DFT results

h-BN-like bulk AlN (layers kept flat) with 4.17% cation-site Mg and 4.17% anion-site O substitution, stress-free, one quasi-random Al46Mg2N46O2 cell by r2SCAN+rVV10 (remark: not checked against measurements) -> a-axis lattice constant 3.296 Å, c-axis lattice parameter 4.146 Å
gaseous SF5Cl⁻, doublet, anion of: chloropentafluorosulfur by ωB97X-D3(BJ) -> Hirshfeld charge q(S) 0.44 e, lowest Hirshfeld (stockholder) charge at any one fluorine centre -0.21 e, most positive stockholder (Hirshfeld) charge of any F atom -0.16 e, Hirshfeld charge q(Cl) -0.44 e, Hirshfeld spin population on the S atom 0.24, minimum Hirshfeld spin population on any F atom 0.00